First-principles data

The (100) surface of SrAu2SnS4 (space group I222) (16.2 Å film) was studied in HSE03, where its conduction band minimum below the vacuum level equals 4.24 eV. Within DFT (r2SCAN), an atomically thin sheet of CuC2NH2Br is found to have a conduction band minimum below the vacuum level of 3.68 eV. the tetragonal La2Ni2O5(101) surface (space group P42/m, #84) (slab thickness = 8.3 Å) was studied in PBEsol+U, where its conduction band minimum below the vacuum level equals 3.23 eV. Within DFT (r2SCAN), the tetragonal RaAgPoF(100) surface (space group P4/nmm, #129) (slab thickness = 9.4 Å) is found to have a conduction band minimum below the vacuum level of 2.71 eV. the tetragonal BaSr2Sc2O6(101) surface (space group I4/mmm, #139) (slab thickness = 4.0 Å) was studied in HSEsol, where its conduction band minimum below the vacuum level equals 1.33 eV. Within DFT (r2SCAN), the (101) surface of Cu2O (space group P43212) (7.0 Å film) (remark: doubtful: the cells may differ in a second way, such as a distortion that only some of them made, so their differences needn't come from the stated change) is found to have a conduction band minimum below the vacuum level of 4.41 eV. In experiments on Cu2O (cuprite, Pn-3m), the electron affinity is 3.3 eV (approximate). Within hybrid DFT (HSE06), the tetragonal KLi2F3(100) surface (space group I4/mmm, #139) (slab thickness = 9.4 Å) is found to have a conduction band minimum below the vacuum level of 0.76 eV. The (010) surface of Pb3CdSSe3 (space group Cm) (4.2 Å film) was studied in DFT-PBEsol, where its conduction band minimum below the vacuum level equals 3.15 eV.